Calculated properties

r²SCAN gives an ErAs/CdTe(110) stack a γ_int of 0.588 J m⁻². r²SCAN gives a CaSi/InAlAs₂(110) stack a γ_int of -0.797 J m⁻². r²SCAN gives a Hf₅Ge₃/Si(110) stack a γ_int of 0.646 J m⁻². r²SCAN predicts that a CoAl/AlP(110) stack has a γ_int of 1.49 J m⁻².